Computed values

According to rev-vdW-DF2, an ordered monolayer of the alkene C9H10 (Si-H* + R-CH=CH2 → Si-CH2CH2R*, R = benzyl) on Si(111), with one H on each top Si atom (3.13 molecules per nm², 2 per cell) (remark: this kind of calculation missed its lab check; such tilts were far too large) has a mean tilt of the tails from the surface normal of 65 degrees.